Formula, Case, Theory, Remark, Result
gas-phase reaction VCl3(NiPr2) → VCl3 + NiPr2, -, a collision-limit estimate on r2SCAN-D4//PBE0-D3(BJ), not checked against measurements, upper limit of log10 k∞ (k∞ in s⁻¹) at 200 °C -11.2; upper limit of log10 k∞ (k∞ in s⁻¹) at 300 °C -5.7; upper limit of log10 k∞ (k∞ in s⁻¹) at 400 °C -1.9
CH3CHCHC_ads on tungsten (110), -, rev-vdW-DF2, -, "net charge of the adsorbed species by Bader analysis -1.29 e; ΔWF on adsorption, 1.14 nm² per adsorbate -0.53 eV; largest harmonic frequency of the adsorbed species 3025 cm⁻¹"
gas-phase reaction Mo(acac)3 → Mo(acac)2(CH3) + CH3C(O)CHCO, acac: acetylacetonate, transition-state theory on ωB97M(2)//PBE0-D3(BJ) with Lindemann falloff, "the same calculation in ωB97M-V missed its lab check on main-group rates; the saddle lies below the separated products; a bond opens before this saddle, over an unknown barrier", upper-limit log10 k (k in s⁻¹) at 300 °C with 100 Pa of N2 as bath gas -10.4
"In-Ga-Zn oxide (amorphous, 3:2:1 metal atomic ratio)", "O atom (bonded to 3 In and 1 Zn at 2.01 to 2.20 Å), quenched sample no. 1, free of defects", r²SCAN, such values missed their lab check; a learned potential made the glass, ¹⁷O quadrupolar coupling constant C_Q 3.04 MHz; electric field gradient asymmetry parameter 0.17
gaseous HfF2(NH3)⁻, "doublet, in loosely held pieces, anion of: amminedifluorohafnium", ωB97X-D3(BJ), -, smallest Hf–F separation 1.976 angstrom; Hf–N separation 4.198 angstrom
non-crystalline Ta2O5 with 4.7 surface OH groups per square nanometer, "reaction [C5H13O2Si]* + Ru(tmm)(CO)3 → [C5H13O2Si]Ru(tmm)(CO)2* + CO (Ru(tmm)(CO)3 = tricarbonyl(trimethylenemethane)ruthenium) at a full inhibitor layer of trimethoxy(propyl)silane (bound by Si(nPr)(OMe)3 + H* → SiC5H13O2* + CH4O; 1.6 per nm²), less one molecule per cell,, 1.27 nm² supercell", r2SCAN+rVV10, an unconfirmed saddle; one patch of a glass that a learned potential made; the slab has a lower form, reacting Ru-O distance at the transition state 2.70 angstrom; reacting Ru-C distance at the transition state 2.70 angstrom
gaseous HBr, name: hydrogen bromide, CCSD(T)//ωB97X-D3(BJ), not checked against measurements; the ion is at best metastable, AEA to a weakly bound anionic complex of fragments -0.24 eV; negative-ion vertical detachment energy (ion made up of loosely held fragments) 2.16 eV
surface-bound Al(C2H5)2F on aluminum-terminated Al3Ta(110), -, detailed balance with unit sticking on RPBE//rev-vdW-DF2, the same calculation in rev-vdW-DF2 missed its lab check on binding energies, base-10 logarithm of the desorption rate constant in s⁻¹ at 200 °C 12.1; base-10 logarithm of the desorption rate constant in s⁻¹ at 300 °C 13.2; base-10 logarithm of the desorption rate constant in s⁻¹ at 400 °C 14.0
amorphous InGaZnO4 of low density (5.24 g/cm³), "O atom (bonded to 1 Ga and 2 Zn at 1.81 to 1.93 Å), defect-free, quenched sample 6", LAK on r2SCAN geometries, such values missed their lab check; a learned potential made the glass, ¹⁷O quadrupolar coupling constant C_Q 4.29 MHz
wurtzite AlN alloyed with Sb at 4.17% of the cation sites, "fully relaxed Al46Sb2N48 supercell, one special quasi-random structure", r2SCAN+rVV10, -, clamped static relative permittivity perpendicular to the c axis 8.45; static dielectric constant along c at fixed strain 10.95
product complex for the gas-phase ligand-exchange reaction NbBr5 + Al(CH3)3 → Nb(CH3)Br4 + Al(CH3)2Br, in the singlet electronic state, ωB97X-D3(BJ), -, "entropy difference ΔS vs. free reactants (298 K, 1 bar) -168.3 J/(mol K); r_Br–Al (extra reactant–reactant bond) 2.46 angstrom; Br-Al MBO (additional reactant–reactant bond) 0.53; Hirshfeld partial charge summed over the first reactant's atoms 0.07 e"
"free-standing SnO2(101) thin film (rutile, P42/mnm, 6 cation layers)", with 1 adsorbed HCl per face in a 27 Å² surface unit cell, r2SCAN+rVV10, not checked against measurements, mean d(M–OH) for surface OH bonded to 2 cations 2.07 angstrom; mean QTAIM charge of surface OH with 2 nearest-neighbour cations -0.64 e